DFT results

Q: What does LAK on r²SCAN geometries give for an O atom (bonded to 2 In and 1 Ga; 3.24 Å from the defect) (the higher in coupling of 2 such) at an O vacancy (charge +2; the missing O was bonded to 1 In and 2 Ga; nearest metals In at 2.4 Å, Ga at 2.9 Å, In at 3.3 Å, Ga at 3.4 Å and Ga at 3.5 Å) in non-crystalline In-Ga oxide of metal composition In:Ga = 1:1 (remark: such values missed their lab check; a learned potential made the glass; includes a lasting rearrangement of the glass)?
A: The ¹⁷O quadrupole coupling C_Q (eQV_zz/h) is 5.59 MHz.

Q: What does HSE06 on r²SCAN geometries give for an O atom (neighbours Ga at 1.91 Å (which has 4 O), Ga at 1.98 Å (4 O), In at 2.19 Å (5 O), In at 2.26 Å (6 O); 2.0 Å from the defect) at an O vacancy (charge +2; the missing O was bonded to 1 In and 2 Ga; nearest metals Ga at 1.8 Å, In at 2.4 Å, Ga at 2.7 Å, Ga at 3.2 Å and In at 3.6 Å) in amorphous In-Ga-Zn-O (In:Ga:Zn = 1:1:2) (remark: such values missed their lab check; a learned potential made the glass)?
A: The ¹⁷O quadrupole coupling C_Q (eQV_zz/h) is -2.15 MHz and the quadrupolar asymmetry parameter η$_Q$ is 0.65.

Q: What does r²SCAN give for an O atom (bonded to 2 Ga and 1 Zn; to 2 Ga and 2 Zn without the defect; 3.31 Å from the defect) at an O vacancy holding one H (charge +1; as H on metal; the missing O was bonded to 1 In, 1 Ga and 1 Zn; nearest metals Ga at 1.8 Å, Zn at 2.3 Å, In at 2.6 Å, Ga at 3.2 Å and Zn at 3.3 Å) in amorphous In-Ga-Zn-O (In:Ga:Zn = 1:2:1) (remark: such values missed their lab check; a learned potential made the glass)?
A: The ¹⁷O quadrupole coupling C_Q (eQV_zz/h) is 4.68 MHz and the quadrupolar asymmetry parameter η$_Q$ is 0.57.

Q: What does LAK on r²SCAN geometries give for an O atom (bonded to 3 In and 1 Ga at 2.10 to 2.28 Å) in non-crystalline In-Ga oxide of metal composition In:Ga = 3:1 (defect-free quenched configuration #5) (remark: such values missed their lab check; a learned potential made the glass; the sign means little, as η is near 1)?
A: The ¹⁷O quadrupole coupling C_Q (eQV_zz/h) is -3.18 MHz.

Q: What does LAK on r²SCAN geometries give for an O atom (bonded to 4 Zn; 3.33 Å from the defect) at interstitial H (charge +1; as a hydroxyl; nearest metals Zn at 2.4 Å, Zn at 2.5 Å, Zn at 2.6 Å, Zn at 3.2 Å and Zn at 3.2 Å) in non-crystalline Ga-Zn oxide of metal composition Ga:Zn = 1:2 (remark: such values missed their lab check; a learned potential made the glass; the sign means little, as η is near 1)?
A: The ¹⁷O quadrupole coupling C_Q (eQV_zz/h) is 2.53 MHz.

Q: What does HSE06 on r²SCAN geometries give for an O atom (bonded to 2 In and 2 Zn; 2.73 Å from the defect) at an O vacancy (charge +2; the missing O was bonded to 2 In and 2 Zn; nearest metals In at 2.3 Å, In at 2.5 Å, Zn at 2.5 Å, Zn at 2.7 Å and Zn at 2.8 Å) in amorphous In-Ga-Zn-O (In:Ga:Zn = 5:1:3) (remark: such values missed their lab check; a learned potential made the glass; includes a lasting rearrangement of the glass)?
A: The ¹⁷O quadrupole coupling C_Q (eQV_zz/h) is -3.67 MHz.

Task: estimate the HSE06 on r²SCAN geometries result for an O atom (bonded to 1 In and 4 Zn; 2.88 Å from the defect) at interstitial H (charge +1; as a hydroxyl; nearest metals In at 2.5 Å, In at 2.6 Å, Ga at 2.6 Å, Zn at 2.7 Å and In at 2.7 Å) in amorphous In-Ga-Zn oxide (In:Ga:Zn = 2:1:3) (remark: such values missed their lab check; a learned potential made the glass).
Answer: ¹⁷O quadrupole coupling C_Q (eQV_zz/h) -1.55 MHz

Q: What does HSE06 on r²SCAN geometries give for an O atom (bonded to 1 In, 1 Ga and 1 Zn; 3.45 Å from the defect) at an O vacancy holding one H (charge +1; as H on metal; the missing O was bonded to 2 In and 1 Ga; nearest metals In at 1.9 Å, In at 2.1 Å, Ga at 2.8 Å, Zn at 3.3 Å and Ga at 3.4 Å) in amorphous In-Ga-Zn oxide (In:Ga:Zn = 1:3:2) (remark: such values missed their lab check; a learned potential made the glass)?
A: The ¹⁷O quadrupole coupling C_Q (eQV_zz/h) is 4.43 MHz.